Computed values

At the HISS level, SnHfO4 (Cmmm) shows a V/N of 12 A^3/atom.
At the GGA-PBEsol level, Ni5Fe4Mn (110) (P4/m) (slab thickness = 11.7 Å) shows a net magnetic moment μ of 1.7 μ_B/atom.
According to rVV10, Cu2AuRh (110) (P4/mmm) (slab thickness = 5.8 Å) (remark: doubtful: it includes the strain energy of another functional's geometry) has a specific surface energy of 1.7 J/m2.
At the HSE level, a neutral nitrogen vacancy (VN) (next to 4 Hf and 2 Ti) in Ti2ZrHfN4 (P4/mmm) (pure-element reservoirs, 32-atom supercell) (remark: doubtful: it includes the strain energy of another functional's geometry) shows a formation enthalpy of 3.4 eV.